First-principles data

monoclinic AlAs₅Ga₃In₃P₂ [Cm] was studied in MACE-MPA-0 (machine-learned potential), where its bulk modulus B equals 63 GPa.
GeBiTe3 [C2/m] was studied in PET-OMat-S (machine-learned potential), where its bulk modulus B equals 29 GPa.
NiPdSi2 [P4mm] was studied in r2SCAN meta-GGA, where its bulk modulus B equals 171 GPa.
Ag8Zn2Ga [C2/m] was studied in GGA-PBEsol, where its bulk modulus B equals 114 GPa.
Within GGA-PBEsol, monoclinic MoN₂Ti₃ [C2/m] is found to have a bulk modulus B of 210 GPa.
Within GGA-PBEsol, NaFeH3 [P63/mmc] is found to have a bulk modulus B of 38 GPa.
Within r2SCAN meta-GGA, tetragonal Cs₂LiNaTe₂ [P-4m2] is found to have a bulk modulus B of 17 GPa.
Within PET-OMAD-S (machine-learned potential), monoclinic As₃Bi₂La₆Sb [C2] is found to have a bulk modulus B of 53 GPa.